Simulation summary

Q: What does r2SCAN+rVV10 give for CsHIF (Cm)?
A: The mean Bader effective charge Q_B of Cs is 0.86 e, the mean Bader effective charge Q_B of H is 0.67 e, the mean Bader effective charge Q_B of I is -0.74 e and the mean Bader effective charge Q_B of F is -0.79 e.

Task: estimate the r²SCAN result for In₂ScY₂ (P4/mbm).
Answer: mean Bader effective charge Q_B of Y 1.49 e, mean Bader effective charge Q_B of Sc 1.04 e and mean Bader effective charge Q_B of In -2.01 e